DFT results

## HfSi2N4 (P2_1/m)
DFT (PBE) results
computed band-gap energy: 2.28 eV

## Sc3InO6 (R3), -1% (0001) biaxial strain
mBJ results
computed band-gap energy: 5.60 eV

## CdMgS2 (R3m)
hybrid DFT (HSE06) results
computed band-gap energy: 2.92 eV

## ZnSO4 (F-43m), at 1.5 GPa
HSE06@PBE results
computed band-gap energy: 6.63 eV

## ZnCd3S3Se (R3m), under biaxial strain of +2.4% in the (10-10) plane, other dimensions fixed
hybrid DFT (HSE06) results
computed band-gap energy: 1.97 eV

## NbScCa2O6 (P4/mmm)
vdW-DF-cx results
computed band-gap energy: 1.36 eV

## InSc2YN4 (I4/mmm)
DFT (PBE) results
computed band-gap energy: 0.67 eV

## Y3LaO6 (P3m1)
hybrid DFT (HSE06) results
computed band-gap energy: 5.60 eV

## AlInCdO4 (R3m), -1% strain applied along the [0001] axis
DFT (PBE) results
computed band-gap energy: 0.98 eV

## AuAg7InGa (Pm), on the lattice of AuAg7InSn
DFT (PBEsol) results
computed band-gap energy: 0.00 eV

## 2H-WS2 (P63/mmc), at 0.5 GPa
GW (G0W0 from PBE) results
computed band-gap energy: 1.42 eV
experiment: WS2 (2H, P63/mmc) at ambient pressure: band gap = 1.35 eV (bulk)

## 4H-SiC (P6_3mc), relaxed from P63mc polymorph 1
DFT (PBE) results
computed band-gap energy: 2.22 eV
experiment: band gap = 3.3 eV (4H)

## CdI2, two-dimensional crystal, in-plane strain: +2%, biaxial
DFT (PBE) results
computed band-gap energy: 2.53 eV

## TaAlO4 (I4_1/a)
HSE06@PBE results
computed band-gap energy: 5.53 eV

## BaSr2Sn3O6 (C2), -3.6% biaxial strain in the (001) plane
DFT (PBE) results
computed band-gap energy: 0.24 eV

## In2GaAs3 (P3m1), on the lattice of In2GaP3
DFT (LDA) results
computed band-gap energy: 0.00 eV